Task: estimate the DFT-PBEsol result for amorphous Ru48Al12C40 (melt-quenched) (remark: some light atoms bonded to each other; a learned potential made the glass).
Answer: volumetric mass density 8.26 g/cm^3

Task: estimate the r²SCAN with HSE06 band edges result for P$_\text{O}$ in cubic strontium titanium oxide (remark: a charge may not be stable; a further charge may be stable; this method missed its lab check).
Answer: maximum stable charge state, q$_{max}$ 7 e

Task: estimate the LAK ΔSCF on r²SCAN geometries result for a Ga atom (neighbours O at 1.84, 1.85 and 1.88 Å; H at 1.52 Å; nearest metal In at 2.94 Å; 1.52 Å from the defect) at an O vacancy with one H 3.7 Å away (charge -1; as H on metal; the missing O was bonded to 2 Ga and 1 Zn; the metals nearest to the vacant site are Zn at 1.4 Å, In at 1.9 Å, Zn at 2.3 Å, Ga at 3.0 Å and Zn at 3.3 Å) in non-crystalline In–Ga–Zn oxide with [In]:[Ga]:[Zn] = 1:1:2 (remark: not checked against measurements; a learned potential made the glass; metals trap two of the electrons, and in HSE06 such forms are almost never as stable as charge +1; without the cell's charged background, about 0.2 eV higher per unit of positive charge).
Answer: Ga 2p core-level shift (CLS) from the mean Ga binding energy in the pristine film 0.10 eV

Task: estimate the rev-vdW-DF2 result for SiH$_{3}$SiH$_{2}$* on Si-terminated C54-TiSi$_{2}$(111) with 10.3 preadsorbed CH$_{3}$* per nm² (slab area 1.36 × 10⁻¹⁴ cm² per cell) (remark: the surface itself rearranges; the layer rearranges into a higher form than its reference, and a lower one may exist; an adsorbed state may be short-lived; the layer has a lower arrangement that the search missed; may include a further rebuilding of the surface).
Answer: total net Bader charge summed over the adsorbate atoms -0.36 e, adsorbate-induced work function change 0.11 eV and highest harmonic vibrational frequency of the adsorbate 2178 cm^-1

Q: What does r²SCAN on r²SCAN+rVV10 geometries give for the reaction W-O + H2 → W-H + H-O of one molecule with one W-O bond in amorphous WO3 (lowest found in a search over such bonds) (remark: barely checked against measurements; a learned potential made the glass; its cells are open ones, with large voids; probably about 0.2 eV too low, to judge by coupled cluster on molecules; the search is unsure in glasses with a metal; reducing the cations instead may be far more favourable; may be too high, as the bonds picked for it gave no value; the attacked bond doesn't fully break)?
A: The E$_{TS}$ (vs. free gas + empty glass) is 1.38 eV.

Q: What does RPBE on r²SCAN geometries give for an extra Ti atom in amorphous Ta39Al14N47 (relaxed from the largest voids, mean over sites) (remark: the same calculation in r2SCAN missed its lab check; a learned potential made the glass; some hops end in hardly any well; single hops understate the barrier to diffusion)?
A: The lowest barrier for a single hop is 1.31 eV and the E$_{sol}$ at the saddle point of the easiest hop, referenced to bulk Ti is 1.42 eV.

Q: What does DD-r²SCAN give for N$_\text{O}$ in anatase titanium(IV) oxide (spin-polarized, total moment 1 μB at charge state +6 and 0 μB at charge state +5, not the lowest-energy structure but a metastable one at charge state +6) (remark: it has rearranged away from the named sites; one charge is never the lowest (negative U); an unsure charge correction; the carrier changes its orbital on the way; from an extrapolated curve; such barriers missed their lab check, and real ones can be far lower)?
A: The classical electron capture barrier at charge +6 from the configuration coordinate diagram is 0.54 eV and the non-radiative electron-capture barrier by Marcus theory, starting from charge state +6 is 0.88 eV.

Q: What does LAK on r²SCAN geometries give for a Ga atom (bonded to 4 O; 2.94 Å from the defect) at an O vacancy holding one H (charge -1; as H on metal; the missing O was bonded to 1 In, 1 Ga and 1 Zn; nearest metals Zn at 1.7 Å, In at 1.9 Å, Ga at 2.3 Å, Ga at 2.6 Å and Ga at 3.1 Å) in InGaZnO$_{4}$ with an amorphous structure (remark: such values missed their lab check; a learned potential made the glass; it may ionize in a larger cell; metals trap two of the electrons, and in HSE06 such forms are almost never as stable as charge +1)?
A: The NQCC C_Q for Ga-71 is -13.4 MHz.

Task: estimate the binary-encounter-Bethe (BEB) theory on G0W0 levels//ωB97X-D3(BJ) result for gaseous ScCl3(CO) (name: carbonyltrichloroscandium) (remark: not checked against measurements).
Answer: total EI cross section (100 eV) 15.8 Å², total EI cross section (200 eV) 12.5 Å², total EI cross section (500 eV) 7.29 Å² and total EI cross section (1000 eV) 4.41 Å²

Q: What does DFT-r2SCAN give for Cl$_\text{i}$ in hexagonal tantalum disilicide (TaSi$_{2}$) (P6$_{2}$22) (minimum-energy Cl site, neighbors: 6 Si and 2 Ta, with Si dislodged from host lattice sites)?
A: The closest Cl-Si contact is 2.20 Å, the closest Cl-Ta contact is 2.42 Å and the d(Cl–V_Si) with the vacancy at the nearest ideal Si site is 1.28 Å.

Q: What does r²SCAN+rVV10 give for a single H adatom on monolayer WS2 (remark: this method missed its lab check on barriers)?
A: The activation energy for adatom hopping along the easiest direction is 0.324 eV.

Q: What does ωB97M-V/C-PCM//B3LYP-D4 with no outer waters give for the aqueous-phase ligand exchange [Au(C$_{2}$O$_{4}$)(H$_{2}$O)$_{2}$]⁺ + C$_{2}$O$_{4}$²⁻ → [Au(C$_{2}$O$_{4}$)$_{2}$]⁻ + 2 H$_{2}$O (ligand, in any protonation state: oxalate) (remark: the same calculation in ωB97M-V/SMD missed its lab check)?
A: The log K for binding at 25 °C is 42.2.